At the ωB97M-V//ωB97X-D3(BJ) level, the reactant complex of the gas-phase protolysis NbBr5 + (CH3)3CNH2 → Nb((CH3)3CNH)Br4 + HBr (singlet) (remark: not checked against measurements) shows a relative enthalpy at 298 K (vs. separated reactants) of -113.8 kJ/mol.

According to PW6B95-D3(BJ)//ωB97X-D3(BJ), the reactant complex of the gas-phase oxidative addition Rh(EtCp) + H2S → RhH(EtCp)(SH) (triplet) (remark: not checked against measurements) has a relative enthalpy at 298 K (vs. separated reactants) of -98.9 kJ/mol.

According to PW6B95-D3(BJ)//ωB97X-D3(BJ), the initial complex formed between Ru(CH<sub>2</sub>CHCH<sub>2</sub>)<sub>2</sub> and HI in the gas phase before the oxidative-addition step that yields RuH(CH<sub>2</sub>CHCH<sub>2</sub>)<sub>2</sub>I (singlet) (remark: not checked against measurements) has a relative enthalpy at 298 K (vs. separated reactants) of -59.3 kJ/mol.

At the r2SCAN-D4//ωB97X-D3(BJ) level, the reactant complex of the gas-phase abstraction Cu(dmap)2 + OH → Cu(CH3N(CH2)CH2CH(CH3)O)(dmap) + H2O (singlet; dmap: 1-dimethylamino-2-propoxide) (remark: not checked against measurements) shows a relative enthalpy at 298 K (vs. separated reactants) of -149.0 kJ/mol.